First-principles data

non-crystalline InGaZnO4 formed by cooling at 3 kelvin per picosecond, O atom (bonded to 2 Ga and 1 Zn; 2.63 Å from the defect) at interstitial H (charge -1; as a hydroxyl; nearest metals Zn at 2.3 Å, Zn at 2.6 Å, Zn at 2.6 Å, In at 2.7 Å and Zn at 2.9 Å); LAK on r2SCAN geometries (remark: such values missed their lab check; a learned potential made the glass; metals trap two of the electrons, and in HSE06 such forms are almost never as stable as charge +1; includes a lasting rearrangement of the glass); oxygen-17 quadrupolar coupling C_Q: 4.69 MHz
amorphous In-Ga-Zn oxide (In:Ga:Zn = 4:2:3), O atom (bonded to 1 In, 1 Ga and 1 Zn; 3.42 Å from the defect) at interstitial H (charge +1; as a hydroxyl; nearest metals Zn at 2.3 Å, Zn at 2.6 Å, Zn at 2.7 Å, In at 2.8 Å and In at 2.8 Å); LAK on r2SCAN geometries (remark: such values missed their lab check; a learned potential made the glass); oxygen-17 quadrupolar coupling C_Q: 4.75 MHz